Calculated properties

| compound | symmetry | system | functional | remark | result |
|---|---|---|---|---|---|
| gas-phase ion-pair formation e⁻ + Hf(NMe2)(OEt) → Hf(NMe2)⁺ + OEt⁻ + e⁻ | - | - | r2SCAN-D4//ωB97X-D3(BJ) | not checked against measurements | thermochemical threshold energy at 0 K 9.24 eV |
| amorphous Ga-Zn oxide (Ga:Zn = 1:1) | - | Zn atom (with a share of the trapped electrons; neighbours O at 1.94, 2.08 and 2.14 Å; nearest metal Zn at 2.49 Å; 3.65 Å from the defect) at interstitial H (charge -1; as a hydroxyl; nearest metals Zn at 2.5 Å, Ga at 2.6 Å, Zn at 2.6 Å, Zn at 2.6 Å and Zn at 2.6 Å) | LAK on r2SCAN geometries | such values missed their lab check; a learned potential made the glass; it may ionize in a larger cell; metals trap two of the electrons, and in HSE06 such forms are almost never as stable as charge +1; includes a lasting rearrangement of the glass | quadrupole coupling C_Q of ⁶⁷Zn -20.2 MHz; field-gradient asymmetry η 0.68 |
| BN | F-43m | Na on B's site, charge -2 | DFT-r2SCAN | - | distance from Na to N (the 4 nearest N) 1.89 Å; stretching force constant between Na and N (the 4 nearest N) 18.4 eV/Å² |
| Sc-doped polar orthorhombic Hf0.5Zr0.5O2 (Pca2₁) with Sc on 6.25% of cation sites and charge-compensating vacancies on 1.56% of O sites | - | (111) film, biaxial strain ε = -1%, one quasi-random cation arrangement in a Hf15Zr15Sc2O63 cell | DFT-r2SCAN | not checked against measurements | lattice constant a 5.228 Å; lattice constant b 5.030 Å; lattice constant c 5.081 Å |
| O adlayer on the Co(0001) surface | - | simulation cell of 0.85 nm² in the surface plane | r2SCAN+rVV10//rev-vdW-DF2 | not checked against measurements; its magnetic state may differ from rev-vdW-DF2's | mean formation energy per adsorbate (4.7 per nm², against O2(g)) -2.85 eV; mean formation energy per adsorbate (7.1 per nm², against O2(g)) -2.71 eV; mean formation energy per adsorbate (9.4 per nm², against O2(g)) -2.41 eV; mean formation energy per adsorbate (11.8 per nm², against O2(g)) -2.23 eV; mean formation energy per adsorbate (14.1 per nm², against O2(g)) -2.07 eV; mean formation energy per adsorbate (15.3 per nm², against O2(g)) -2.00 eV |
| amorphous multicomponent oxide with In, Ga and Zn cations in a mole ratio of 2:1:2 | - | Ga atom (bonded to 4 O; to 5 O without the defect; 3.83 Å from the defect) at interstitial H (charge -1; as a hydroxyl; nearest metals Zn at 2.3 Å, In at 2.5 Å, Zn at 2.5 Å, In at 2.6 Å and Ga at 2.7 Å) | DFT-r2SCAN | such values missed their lab check; a learned potential made the glass; it may ionize in a larger cell; metals trap two of the electrons, and in HSE06 such forms are almost never as stable as charge +1; includes a lasting rearrangement of the glass | quadrupole coupling C_Q of ⁷¹Ga 18.7 MHz; field-gradient asymmetry η 0.65 |
| (101) surface of α-cristobalite SiO2 with a single-silanol density of 4.9 nm⁻² | - | Cl atom (bonded to Mo; one of 4 alike) of intact adsorbed MoOCl4, coverage = 0.61/nm2 | r2SCAN ΔSCF on r2SCAN+rVV10 geometries | its lab check passed, but had no case like this | core-level Cl 2p3/2 binding energy (from the vacuum level of the adsorbate-free surface, calibrated to one measured line) 204.74 eV |
| corundum-type Ga2O3 | - | Ge-on-Ga substitution, charge state +1 | HSE06 (partly with r2SCAN force constants) + T-matrix | not checked against measurements; the defect's scattering is probably a little low; a weak resonance can come from the cell's size | resonant phonon-scattering frequency 3.5 THz |
| 3C-SiC | F-43m | La on C's site, charge +3, La relaxed off the site, no free-carrier scattering, 1e20 defects/cm³ | HSE06 (partly with r2SCAN force constants) + T-matrix and Boltzmann transport | the same calculation in r2SCAN missed its lab check on dopants that give free carriers; the defect's scattering is probably a little low; may not be converged in the phonon mesh; from a small supercell, whose images affect the defect strongly | reduction of the lattice thermal conductivity at 300 K 76 %; added thermal resistivity at 300 K 5.8 m K/kW |
| wurtzite AlN co-doped with Zn (8.33% of cation sites) and Si (8.33% of cation sites) | - | (0001) film, biaxial strain ε = +1%, one quasi-random cation arrangement in an Al40Zn4Si4N48 cell | DFT (LDA) | not checked against measurements | lattice constant a 3.115 Å; lattice constant c 4.926 Å |
| F⁻ + SnOF⁺ ion-pair channel of gas-phase SnOF2 under electron impact | - | - | ωB97M-V//ωB97X-D3(BJ) | not checked against measurements; a ground state's spin is unsure | thermochemical threshold energy at 0 K 10.48 eV |
| an adlayer of Me-amd on Ni(111) | - | 1.32 nm² cell, Me-amd: N,N'-dimethylacetamidinate | r2SCAN+rVV10//rev-vdW-DF2 | not checked against measurements; its magnetic state may differ from rev-vdW-DF2's | mean formation energy per adsorbate (3.0 per nm², against CH4(g), NH3(g) and H2(g)) 3.55 eV; mean formation energy per adsorbate (3.8 per nm², against CH4(g), NH3(g) and H2(g)) 3.80 eV |
| reaction O2* → 2 O* on Ni-terminated δ-Ni2Si(100) (axes b < a < c) | - | - | harmonic transition-state theory on optB88-vdW//rev-vdW-DF2 | the same calculation in rev-vdW-DF2 missed its lab check on barriers; it probably has a faster way to split | log10 of the forward rate constant in s⁻¹ (200 °C) 12.3; log10 of the forward rate constant in s⁻¹ (300 °C) 12.5; log10 of the forward rate constant in s⁻¹ (400 °C) 12.6; log10 of the backward rate constant in s⁻¹ (300 °C, per site at unit coverages) -18.8; log10 of the reaction probability per collision from the gas (300 °C) 0.0 |
| clean anatase TiO2(101) surface | - | ordered monolayer of the carboxylic acid C5H10O2 (R-COOH → RCOO* + H*, R = butyl, H* on a surface anion) | BEEF-vdW on rev-vdW-DF2 geometries | this kind of calculation missed its lab check; at one density or more, protons moved, so the layer isn't quite the equation's product | packing density with the lowest energy per molecule (out of 2.58, 3.45 and 5.17) 2.58 molecules/nm² |
| the reaction Mo(CH2CHCH2)Cp(CO)2(g) + 1/3 CH3OH(g) → Mo(s) + 8/3 CH2CCH2(g) + 1/3 HCHO(g) + 2 CO(g) | - | - | rev-vdW-DF2 | this method missed its lab check, putting depositions too far uphill | electronic reaction energy 5.95 eV; reaction free energy with each gas at 1 bar (200 °C) 2.64 eV; reaction free energy with each gas at 1 bar (300 °C) 2.03 eV; reaction free energy with each gas at 1 bar (400 °C) 1.42 eV |
| partially F-terminated GaN(0001) (three F to every four top Ga atoms) | - | surface N atom (bonded to 4 Ga; 2.3 Å below the surface's top heavy atom; one of 7 alike) | r2SCAN ΔSCF on r2SCAN+rVV10 geometries | its lab check passed, but had no case like this; the slab has an unscreened polarization field | core-level N 1s binding energy (from the vacuum level, calibrated to one measured line) 404.20 eV; final-state (screening) part of the N 1s shift (relative to the substrate's own line) -0.02 eV |
| amorphous InGaZnO4 (cooled at 3 K/ps) | - | O atom (bonded to 1 In, 1 Ga and 2 Zn at 1.85 to 2.35 Å), defect-free, quenched sample 7 | DFT-r2SCAN | such values missed their lab check; a learned potential made the glass | quadrupole coupling C_Q of ¹⁷O -2.84 MHz; field-gradient asymmetry η 0.13 |
| tetragonal P42/nmc Hf0.5Zr0.5O2 with Mg substituting 3.12% of the cation sites and charge-compensating vacancies on 1.56% of the O sites | - | 0% biaxial strain relative to the polar phase's (111) plane, lowest-energy orientation for this phase, one Zr16Hf15MgO63 SQS cell | r2SCAN+rVV10 | not checked against measurements | mean optical permittivity 4.87 |
| amorphous SiO2 capacitor with W(110) electrodes and 1.8 excess O atoms per nm² | - | O atom (bonded to 1 Si at 1.64 Å and 2 W at 2.18 Å; 1.7 Å into the amorphous SiO2 from the electrode's outer plane) in a stack | r2SCAN ΔSCF | atoms' shifts narrowly missed their lab check; one small model of the interface; the stack has a lower, rebuilt form; the shift's zero is unsure by a few tenths of an eV | core-level O 1s binding-energy shift (relative to the mean line 3 to 5.5 Å from the metal in the amorphous SiO2) -1.40 eV |
| bulk HfF4 crystal | C2/c | etch reaction HfF4(s) + CH3CN(g) → HfF4(CH3CN)(g) | HSE06-D3(BJ)//r2SCAN+rVV10 | only r2SCAN+rVV10 has a lab check's verdict | overall reaction energy per atom removed 1.59 eV |
| Hf-substituted TaSi2(10-12) (Si-terminated, one Si → Hf, site depth 1.9 Å) | - | - | RPBE on rescaled rev-vdW-DF2 geometries | the same calculation in rev-vdW-DF2 missed its lab check on pure metals | substitution energy (Hf taken from solid Hf, Si returned to solid Si) 1.79 eV; segregation energy (from the like site 4.2 Å deep, negative if this site is favored) 0.20 eV |
| B1 MgO with 4 substitutional Ba on the Mg sublattice per 16-formula-unit supercell | - | one SQS supercell relaxed to zero stress, P1 symmetry, pseudocubic a ≤ b ≤ c | DFT-PBEsol | the same calculation in PBEsol on the r2SCAN+rVV10 structure missed its lab check; the rock-salt cell is probably only metastable; the rock-salt cell is partly reconstructed | optical permittivity along a 3.74; optical permittivity along b 3.84; optical permittivity along c 3.73 |
| AlClI2* ⟶ AlClI* + I* at the Al-terminated (110) facet of γ-phase TiAl | - | - | optB88-vdW//rev-vdW-DF2 | the same calculation in rev-vdW-DF2 missed its lab check; no saddle was found on the path | energy of the proposed path's top above the adsorbed reactant 0.04 eV; energy of the proposed path's top relative to the gas-phase reactant -2.17 eV |
| an extra Na atom in amorphous Ru37Ta37N26 | - | relaxed from the largest voids, mean over sites | DFT-r2SCAN | a learned potential made the glass | Bader charge of Na (at the easiest hop's saddle) 0.78 e; Bader volume of Na (at the easiest hop's saddle) 7.1 Å³; magnetic moment of Na (at the easiest hop's saddle) 0.0 μB; distance from Na to its nearest atom (at the easiest hop's saddle) 2.22 Å |
| C diffusion along the coincidence interface of Rh(111) with Al-terminated α-Al2O3(0001) | - | domain-matched at 3:1 surface unit cells, 30° twist, Al2O3 carrying strains of -2.2% and -2.2% | DFT-PBEsol | the same calculation in r2SCAN missed its lab check; an idealized interface; the cell's two interfaces act on each other across the thin layer | activation energy including any defect formation (along [-101]) 1.45 eV; activation energy including any defect formation (along [1-21]) 1.45 eV; activation energy in the easiest direction minus the bulk's -0.37 eV; activation energy in the easiest direction minus the bulk's, plus the segregation energy -0.19 eV |
| decomposition of surface-bound HCOOH to surface-bound COOH and hydrogen adatom on Cu(111) | - | - | rev-vdW-DF2 | - | C-H distance in the transition state (breaking bond) 1.50 Å; magnitude of the transition state's imaginary frequency (rigid slab) 932 cm-1; net Bader charge on the adsorbate in the transition state -0.33 e; zero-point correction to the forward barrier -0.16 eV |
| decomposition of surface-bound CH2NH2 to surface-bound CHNH2 and hydrogen adatom on Ru(0001) | - | - | rev-vdW-DF2 | not checked against measurements | reaction energy (each species adsorbed separately) -0.24 eV |
| (Ga, Ta):Hf0.5Zr0.5O2, antipolar orthorhombic Pbca, Ga/(all cations) = 12.5%, Ta/(all cations) = 12.5% | - | fully relaxed, single Hf12Zr12Ga4Ta4O64 SQS | HSE06 on r2SCAN+rVV10 geometries | not checked against measurements | highest filled level relative to the polar Pca21 phase's (aligned at the anions) -0.10 eV; lowest empty level relative to the polar Pca21 phase's (aligned at the anions) -0.14 eV |
| solid Ga2(C7H17N2)2H4 (C7H17N2 has SMILES CN(C)CC(C)(C)C[NH-]) | - | molecular crystal, space group P21/c, Z = 2 in the primitive cell | rev-vdW-DF2 | - | mean Ga-N bond length 2.015 Å; shortest intermolecular H-H contact 2.23 Å; shortest intermolecular C-H contact 3.06 Å; shortest intermolecular C-C contact 3.79 Å; shortest intermolecular Ga-Ga contact 3.93 Å |
| second reaction intermediate of Si–N bond cleavage by H2O, assisted by NH3, in the Si(NHSiH3)2F-NHSiH3 cluster model of silicon nitride in water | - | 3 further explicit waters, etchant at 1 mol/L, associative path; at this point: adduct | B3LYP-D4/C-PCM | - | Si-N distance (bond to the leaving group) 2.023 Å; Si-O distance (new bond) 1.667 Å; angle between the new bond and the bond to the leaving group 86 degrees |
| an isolated pair of neutral Sb and Ta atoms | - | lowest electronic state found, relative to the separate atoms | scalar-relativistic Hartree-Fock | not checked against measurements | interaction energy (0.9 Å apart) 455.7 eV; interaction energy (1 Å apart) 292.1 eV |
| Pd2Be | I4/mmm | - | RPBE | not checked against measurements | ballistic conductance per area (across the (001) plane) 0.735 ×10¹⁵ S/m²; ballistic conductance per area (across the (100) plane) 0.832 ×10¹⁵ S/m²; ballistic conductance per area (across the (110) plane) 0.826 ×10¹⁵ S/m²; ballistic conductance per area (across the (101) plane) 0.808 ×10¹⁵ S/m²; ballistic conductance per area (across the (111) plane) 0.829 ×10¹⁵ S/m²; ballistic conductance per area (mean over all planes) 0.803 ×10¹⁵ S/m² |